First-principles data

When HfVWC2 [No. 160] is calculated with DFT-PBEsol, the theoretical band gap is 0.0 eV.
When awaruite (Ni3Fe) (+1.6% (110) biaxial strain) is calculated with SevenNet-l3i5 (machine-learned potential), the energy relative to the unstrained cell is 6.320 meV/atom and the mean in-plane stress, positive in tension is 5.655 GPa.
When FePt2Ni [P4/mmm] (-1% uniaxial strain along [001]) is calculated with revPBE, the magnetic moment is 1.2 μB/atom.
We ran DFT-PBEsol on HfZrGe2O8 [No. 89] (-1.2% (001) biaxial strain) and found that its strain normal to the (001) plane is 0.747 %.